{"compound": "gallium mononitride (GaN)", "system": "Mn_Ga-As_N associate, charge +1, spin 3/2, about Cs symmetry, nucleus: Ga with 4 N at 1.92 to 1.98 Å, 2.88 Å from the atom with the most spin", "method": "HSE06", "remark": "the isotropic part lacks core polarization", "⁶⁹Ga isotropic hyperfine coupling [MHz]": 17.7, "axial hyperfine coupling constant b of ⁶⁹Ga (with A∥ = a + 2b) [MHz]": 0.99}
{"compound": "monoclinic gallium sesquioxide", "system": "Sn_Ga-Li_Ga associate, charge +1, spin 1, on the Ga site with 4 O at a mean 1.84 Å and the Ga site with 6 O at a mean 2.00 Å, about Cs symmetry, nucleus: Ga with 4 O at 1.81 to 1.89 Å, 1.89 Å from the atom with the most spin, mean of 2 alike", "method": "PBEsol on HSE06 geometries", "remark": "the isotropic part lacks core polarization", "⁶⁹Ga isotropic hyperfine coupling [MHz]": -36.1, "axial hyperfine coupling constant b of ⁶⁹Ga (with A∥ = a + 2b) [MHz]": 0.70}
{"compound": "gallium monoarsenide (GaAs)", "system": "Si_Ga-N_As associate, charge 0, spin 1/2, about Cs symmetry, nucleus: Ga with 1 N at 2.14 Å and 3 As at 2.49 to 2.52 Å, 3.3 Å from the atom with the most spin", "method": "r²SCAN on HSE06 geometries", "remark": "this charge is never the stable one; probably depends on the cell's size; rough, as it's sensitive to the k-mesh; the isotropic part lacks core polarization; in a test radical the isotropic part was over 25% off the all-electron value", "⁶⁹Ga isotropic hyperfine coupling [MHz]": 138, "axial hyperfine coupling constant b of ⁶⁹Ga (with A∥ = a + 2b) [MHz]": 4.60}
{"compound": "θ-aluminum(III) oxide", "system": "Vac_O-Ga_Al associate, charge -1, spin 1/2, on the Al site with 4 O at a mean 1.77 Å and the O site with 3 Al at a mean 1.79 Å, about C1 symmetry, nucleus: Ga with 3 O at 1.91 to 1.99 Å and 1 Al at 2.42 Å, part of the defect, 3.11 Å from the atom with the most spin", "method": "PBEsol on HSE06 geometries", "remark": "the isotropic part lacks core polarization", "⁶⁹Ga isotropic hyperfine coupling [MHz]": 1943, "axial hyperfine coupling constant b of ⁶⁹Ga (with A∥ = a + 2b) [MHz]": 31.4}
{"compound": "indium gallium zinc oxide (InGaZnO4)", "space_group": "P2/m", "system": "Li_Zn-Li_Zn associate, Ga and Zn ordered in rows, charge -1, spin 1/2, about Cs symmetry, nucleus: Ga with 5 O at 1.88 to 2.12 Å, 1.89 Å from the atom with the most spin", "method": "r²SCAN on HSE06 geometries", "remark": "the isotropic part lacks core polarization; in a test radical the isotropic part was over 25% off the all-electron value", "⁶⁹Ga isotropic hyperfine coupling [MHz]": -103, "axial hyperfine coupling constant b of ⁶⁹Ga (with A∥ = a + 2b) [MHz]": -1.26}
{"compound": "4H-carborundum", "system": "C_i-Ga_Si associate, 4H polytype, charge 0, spin 1/2, on the quasi-cubic site of Si, about Cs symmetry, nucleus: Ga with 5 C at 1.96 to 2.21 Å, part of the defect, 2.2 Å from the atom with the most spin", "method": "r²SCAN on HSE06 geometries", "remark": "the isotropic part lacks core polarization; in a test radical the isotropic part was over 25% off the all-electron value", "⁶⁹Ga isotropic hyperfine coupling [MHz]": -2.01, "axial hyperfine coupling constant b of ⁶⁹Ga (with A∥ = a + 2b) [MHz]": -1.65}